When a C atom (bonded to 3 H and O; one of 4 alike) of intact adsorbed Ti(OMe)4 on dimerized Si(100) (2×1) fully covered by OH/H pairs, one per dimer, with the OH groups in line along one side of the row (coverage 0.85 per nm²) is calculated with r2SCAN+rVV10 (remark: the surface is metastable, as it has a lower form; at best metastable, as a reacted form is lower), the smallest bond length d(C–H) is 1.09 Å, the maximum bond distance r_max(C–H) is 1.10 Å, the r(C-O) is 1.40 Å and the z − z(top heavy atom of the adsorbate-free surface) is 3.8 Å.